First-principles data

compound; symmetry; case; theory; volume per atom [Å3/atom]
ordered Ga0.5Al0.5Cl2; Pnna; -; r²SCAN+rVV10; 26.2
Co3GaPb2; P6/mmm; -; r2SCAN; 18.3
LuY35Mo6O72; P1; -; r2SCAN; 13.4
AlGeSe3; R-3; -; r²SCAN+D4; 23.3
Ba8GaRh7F40; P-1; -; r2SCAN; 14.2
Ba3O2; I41md; -; r²SCAN+rVV10; 36.4
ordered Hf0.5Zr1.5N; P-3m1; treated as non-magnetic; r2SCAN; 16.2
BaIrSi; P4/nmm; -; r²SCAN+rVV10; 27.6